Computed values

Crystal	Symmetry	Theory	Atomic volume [Å³ per atom]
NaOs(PO<sub>4</sub>)<sub>2</sub>	C2/m, monoclinic	r2SCAN meta-GGA	12.7
RaMg<sub>2</sub>As<sub>2</sub>	P-3m1, trigonal	r2SCAN+rVV10	27.9